Simulation summary

| formula | space group | method | remark | result |
|---|---|---|---|---|
| BaBr$_{5}$ClCs$_{2}$Sn | Amm2, No. 38 | PBE+D3 | - | harmonic mean of the directional hole effective masses 0.306 m_e |
| Fe$_{4}$N | Pm-3m, No. 221 | PET-OMat-S (machine-learned potential) | without LO-TO splitting | maximum zone-center phonon frequency (no LO-TO splitting) 588 cm^-1 |